First-principles data

| crystal | space group | system | functional | strain energy [meV per atom] | uniaxial tensile stress (negative in compression) [GPa] |
|---|---|---|---|---|---|
| SrBa2H3O3Br3 | R3, #146 | uniaxial [11-20] strain of -1% | BEEF-vdW | 0.250 | -0.313 |